We ran LAK on r2SCAN geometries on a Zn atom (bonded to 4 O; 2.76 Å from the defect) at interstitial H (charge -1; as a hydroxyl; nearest metals Zn at 2.4 Å, In at 2.6 Å, In at 2.6 Å, Zn at 2.8 Å and In at 3.2 Å) in InGaZnO₄ with an amorphous structure (remark: such values missed their lab check; a learned potential made the glass; it may ionize in a larger cell; metals trap two of the electrons, and in HSE06 such forms are almost never as stable as charge +1; includes a lasting rearrangement of the glass) and found that its electric quadrupole interaction constant C_Q(⁶⁷Zn) is 31.4 MHz.